Q: What does r2SCAN meta-GGA give for the (01-1) surface of In4Sn3O12 (P1) (ending in O over O and 3 O, from the bulk band edges)?
A: The ionization potential is 7.28 eV.

Task: estimate the r2SCAN+rVV10 result for the (001) surface of C14H16CdN2O6S (C2/c, monoclinic) (H-terminated, with 2 O beneath).
Answer: tensile surface stress averaged over directions 0.2 N/m